{"compound": "InGaP₂ (100) (P4̄m2) [zincblende (110)] on top of Si₃Ge (112) (P4̄m2) [diamond structure (110)], lattice match 2", "method": "r2SCAN+rVV10 with HSE06 band edges", "remark": "not checked against measurements", "band offset VBM(film) − VBM(substrate) [eV]": -0.45, "band offset CBM(film) − CBM(substrate) [eV]": 0.50}
{"compound": "germanium/InₓAl₁₋ₓAs (x = 0.0625) heterojunction, pseudomorphic on GaAs(110)", "method": "HSE06 + spin-orbit coupling", "band offset VBM(first layer) − VBM(second layer) [eV]": 1.156, "calculated band gap Eg of the first layer [eV]": 0.711, "calculated band gap Eg of the second layer [eV]": 1.897}
{"compound": "hafnium oxide (100) (P4₂/nmc)/cadmium diphosphide (100) (Pna2₁) interface", "method": "r2SCAN+rVV10", "separation work [J m⁻²]": 1.01, "shortest interatomic distance across the interface [Å]": 2.18, "interface dipole potential [eV]": -0.57}
{"compound": "AlTi₄N₃ (0001) (P6₃/mmc)/Sr₄P₂O (001) (I4/mmm) interface", "method": "r2SCAN+rVV10", "shortest interatomic distance across the interface [Å]": 2.53, "interface dipole potential [eV]": 3.16}
{"compound": "Er₂Pt/germanium (100) contact", "method": "r2SCAN", "interfacial energy [J m⁻²]": -0.74}
{"compound": "amorphous Hf0.9Si0.1O2 on 4H-SiC", "method": "r2SCAN", "remark": "a learned potential made the glass", "density of the insulating layer [g cm⁻³]": 8.129, "ion-clamped dielectric constant of the insulator": 3.819}
{"compound": "Co(0001) on GaN(11−20) (wurtzite structure)", "method": "r2SCAN+rVV10 with HSE06 band edges", "electron Schottky barrier [eV]": 1.21}
{"compound": "Fm-3m MgO(100) on I4/mmm Ca4As2O(001)", "method": "r2SCAN+rVV10", "separation work [J m⁻²]": 0.61, "shortest interatomic distance across the interface [Å]": 2.47, "interface dipole potential [eV]": -0.64}